| crystal | space group | method | result |
|---|---|---|---|
| C18H15N3O | P-1 | r2SCAN+rVV10 | occupation n_2p per N atom 3.1; VBM-referenced center of mass of the occupied N 2p partial DOS -6.22 eV |
| PdNi3TiZrHfAs4 | Pm | DFT (r2SCAN) | occupation n_5d per Hf atom 3.1; centre of gravity of the occupied Hf 5d states with respect to the Fermi energy -3.30 eV; occupation n_4d per Zr atom 3.2; centre of gravity of the occupied Zr 4d states with respect to the Fermi energy -3.08 eV; occupation n_3d per Ti atom 3.0; centre of gravity of the occupied Ti 3d states with respect to the Fermi energy -2.27 eV |
| La8Al3Ge9 | C2/m | DFT (r2SCAN) | occupation n_4s per Ge atom 1.4; centre of gravity of the occupied Ge 4s states with respect to the Fermi energy -8.16 eV; occupation n_4p per Ge atom 2.8; centre of gravity of the occupied Ge 4p states with respect to the Fermi energy -2.32 eV |
| LaAu2Sn | Fm-3m | DFT (r2SCAN) | occupation n_5d per La atom 2.3; centre of gravity of the occupied La 5d states with respect to the Fermi energy -3.11 eV; occupation n_4f per La atom 0.2; centre of gravity of the occupied La 4f states with respect to the Fermi energy -2.51 eV; occupation n_5d per Au atom 9.6; centre of gravity of the occupied Au 5d states with respect to the Fermi energy -4.62 eV |